When NH2OH + GeH(GeH3)3 → Ge(GeH3)3(ONH2) + H2 (in water) (undissociated molecules at 1 mol/L in pure water, no explicit solvent) is calculated with ωB97M-V/SMD//B3LYP-D4 (remark: checked against only a few measurements), the Gibbs free energy of reaction at 25 °C is 13.7 kJ mol⁻¹ and the electronic energy change of the reaction is 16.4 kJ mol⁻¹.
We ran PBE0-D3(BJ)/SMD//B3LYP-D4 on CH3C(O)OOH + Si(OH)3(SiH2CH3) → CH3COOH + Si(OH)3(OSiH2CH3) (in water) (undissociated molecules at 1 mol/L in pure water, no explicit solvent) (remark: checked against only a few measurements) and found that its Gibbs free energy of reaction at 25 °C is -534.7 kJ mol⁻¹.
When H3PO4 + Ge(OH)(OGeOH) → P(O)(OH)2(OGeOH) + Ge(OH)2 (in water) (undissociated molecules at 1 mol/L in pure water, no explicit solvent) is calculated with ωB97M-V/SMD//B3LYP-D4 (remark: checked against only a few measurements), the Gibbs free energy of reaction at 25 °C is -16.8 kJ mol⁻¹ and the electronic energy change of the reaction is -21.6 kJ mol⁻¹.
When HF + Ge(GeH3)3(OGeH3) → GeF(GeH3)3 + GeH3(OH) (in water) (undissociated molecules at 1 mol/L in pure water, no explicit solvent) is calculated with ωB97M-V/C-PCM//B3LYP-D4 (remark: checked against only a few measurements), the Gibbs free energy of reaction at 25 °C is -31.6 kJ mol⁻¹.
When the aqueous reaction HF + SiF3(PH2) → SiF4 + PH3 (undissociated molecules at 1 mol/L in pure water, no explicit solvent) is calculated with PBE0-D3(BJ)/SMD//B3LYP-D4 (remark: checked against only a few measurements; the continuum hydrates HF too weakly), the Gibbs free energy of reaction at 25 °C is -89.7 kJ mol⁻¹.
We ran LC-ωPBE-D3(BJ)/SMD//B3LYP-D4 on S(O)2(OH)(OOH) + SiH(OH)(SiH3)2 → H2SO4 + Si(OH)2(SiH3)2 (in water) (undissociated molecules at 1 mol/L in pure water, no explicit solvent) (remark: checked against only a few measurements) and found that its Gibbs free energy of reaction at 25 °C is -456.9 kJ mol⁻¹.
When the aqueous reaction NH3 + Ta(O)(OH)2(OTa(O)(OH)2) → Ta(O)(OH)2(NH2) + Ta(O)(OH)3 (undissociated molecules at 1 mol/L in pure water, no explicit solvent) is calculated with LC-ωPBE-D3(BJ)/SMD//B3LYP-D4 (remark: checked against only a few measurements), the Gibbs free energy of reaction at 25 °C is 58.9 kJ mol⁻¹.
When CH3C(O)OOH + SiF3(CH2SiH3) → CH3COOH + SiF3(OCH2SiH3) (in water) (undissociated molecules at 1 mol/L in pure water, no explicit solvent) is calculated with LC-ωPBE-D3(BJ)/SMD//B3LYP-D4 (remark: checked against only a few measurements), the Gibbs free energy of reaction at 25 °C is -291.4 kJ mol⁻¹.
When the aqueous reaction HF + In(OH)2(OInCl2(H2O))(H2O) → InFCl2(H2O) + In(OH)3(H2O) (undissociated molecules at 1 mol/L in pure water, no explicit solvent) is calculated with PBE0-D3(BJ)/SMD//B3LYP-D4 (remark: checked against only a few measurements; the continuum hydrates HF too weakly), the Gibbs free energy of reaction at 25 °C is 12.0 kJ mol⁻¹.
We ran r²SCAN-D4/SMD//B3LYP-D4 on the aqueous reaction SiF2(NH2)(N(SiH3)2) + H2O2 → SiF2(NH2)(OOH) + SiH3(NHSiH3) (undissociated molecules at 1 mol/L in pure water, no explicit solvent) (remark: checked against only a few measurements) and found that its Gibbs free energy of reaction at 25 °C is -17.9 kJ mol⁻¹.
When H2O2 + SiH(OH)2(NHSiH3) → SiH3(NH2) + SiH(OH)2(OOH) (in water) (undissociated molecules at 1 mol/L in pure water, no explicit solvent) is calculated with DLPNO-CCSD(T)/CBS//B3LYP-D4 plus ωB97M-V/SMD solvation (remark: checked against only a few measurements), the Gibbs free energy of reaction at 25 °C is -13.3 kJ mol⁻¹.
When the aqueous reaction HCl + Sn(OH)3(OSnF3) → SnF3Cl + Sn(OH)4 (undissociated molecules at 1 mol/L in pure water, no explicit solvent) is calculated with PBE0-D3(BJ)/SMD//B3LYP-D4 (remark: checked against only a few measurements), the Gibbs free energy of reaction at 25 °C is -52.7 kJ mol⁻¹.
We ran r²SCAN-D4/SMD//B3LYP-D4 on SiF(SiH3)3 + NH2OH → SiF(ONH2)(SiH3)2 + SiH4 (in water) (undissociated molecules at 1 mol/L in pure water, no explicit solvent) (remark: checked against only a few measurements) and found that its Gibbs free energy of reaction at 25 °C is -84.9 kJ mol⁻¹.
We ran ωB97M-V/C-PCM//B3LYP-D4 on HOCl + SiH(SiH3)2(OSiH3) → HCl + SiH(SiH3)(OSiH3)2 (in water) (undissociated molecules at 1 mol/L in pure water, no explicit solvent) (remark: checked against only a few measurements) and found that its Gibbs free energy of reaction at 25 °C is -448.3 kJ mol⁻¹.
When the aqueous reaction HOCl + H15FOSi10 (SMILES O[Si]1(F)[SiH]2[SiH2][SiH]3[SiH2][SiH]([SiH2]2)[SiH2][SiH]1[SiH2]3) → HCl + H15FO2Si10 (SMILES O[Si]1(F)O[SiH]2[SiH2][SiH]3[SiH2][SiH]([SiH2]2)[SiH2][SiH]1[SiH2]3) (undissociated molecules at 1 mol/L in pure water, no explicit solvent) is calculated with ωB97M-V/SMD//B3LYP-D4 (remark: checked against only a few measurements), the Gibbs free energy of reaction at 25 °C is -432.1 kJ mol⁻¹ and the electronic energy change of the reaction is -437.3 kJ mol⁻¹.
We ran LC-ωPBE-D3(BJ)/SMD//B3LYP-D4 on S(O)2(OH)(OOH) + GeH3(GeH3) → H2SO4 + GeH3(OGeH3) (in water) (undissociated molecules at 1 mol/L in pure water, no explicit solvent) (remark: checked against only a few measurements) and found that its Gibbs free energy of reaction at 25 °C is -370.3 kJ mol⁻¹.
When the aqueous reaction H2O + H10Si5 (SMILES [SiH2]1[SiH2][SiH2][SiH2][SiH2]1) → SiH2(OH)(SiH2SiH2SiH2SiH3) (undissociated molecules at 1 mol/L in pure water, no explicit solvent) is calculated with r²SCAN-D4/SMD//B3LYP-D4 (remark: checked against only a few measurements), the Gibbs free energy of reaction at 25 °C is -46.5 kJ mol⁻¹.
When the aqueous reaction H2O2 + Ga(OH)2(NHGaCl2(H2O))(H2O) → GaCl2(OOH)(H2O) + Ga(OH)2(NH2)(H2O) (undissociated molecules at 1 mol/L in pure water, no explicit solvent) is calculated with ωB97M-V/SMD//B3LYP-D4 (remark: checked against only a few measurements), the Gibbs free energy of reaction at 25 °C is 11.8 kJ mol⁻¹ and the electronic energy change of the reaction is 26.9 kJ mol⁻¹.
When the aqueous reaction HF + Si(OH)3(Si(OH)3) → SiH(OH)3 + SiF(OH)3 (undissociated molecules at 1 mol/L in pure water, no explicit solvent) is calculated with PBE0-D3(BJ)/SMD//B3LYP-D4 (remark: checked against only a few measurements; the continuum hydrates HF too weakly), the Gibbs free energy of reaction at 25 °C is -157.0 kJ mol⁻¹.
We ran LC-ωPBE-D3(BJ)/SMD//B3LYP-D4 on the aqueous reaction HF + Hf(OH)3(NHHfF3) → HfF4 + Hf(OH)3(NH2) (undissociated molecules at 1 mol/L in pure water, no explicit solvent) (remark: checked against only a few measurements; the continuum hydrates HF too weakly) and found that its Gibbs free energy of reaction at 25 °C is -103.4 kJ mol⁻¹.
When the aqueous reaction NH2OH + SiF2(OH)(CH2SiH3) → SiH3(CH3) + SiF2(OH)(ONH2) (undissociated molecules at 1 mol/L in pure water, no explicit solvent) is calculated with ωB97M-V/C-PCM//B3LYP-D4 (remark: checked against only a few measurements), the Gibbs free energy of reaction at 25 °C is -73.9 kJ mol⁻¹.
We ran ωB97M-V/SMD//B3LYP-D4 on H3PO4 + Hf(OH)3(OHfF3) → P(O)(OH)2(OHfF3) + Hf(OH)4 (in water) (undissociated molecules at 1 mol/L in pure water, no explicit solvent) (remark: checked against only a few measurements) and found that its Gibbs free energy of reaction at 25 °C is 1.5 kJ mol⁻¹ and its electronic energy change of the reaction is 4.1 kJ mol⁻¹.
When the aqueous reaction S(O)2(OH)(OOH) + H16O2Si10 (SMILES O[Si]1(O)[SiH]2[SiH2][SiH]3[SiH2][SiH]([SiH2]2)[SiH2][SiH]1[SiH2]3) → H2SO4 + H16O3Si10 (SMILES O[Si]1(O)O[SiH]2[SiH2][SiH]3[SiH2][SiH]([SiH2]2)[SiH2][SiH]1[SiH2]3) (undissociated molecules at 1 mol/L in pure water, no explicit solvent) is calculated with PBE0-D3(BJ)/SMD//B3LYP-D4 (remark: checked against only a few measurements), the Gibbs free energy of reaction at 25 °C is -513.3 kJ mol⁻¹.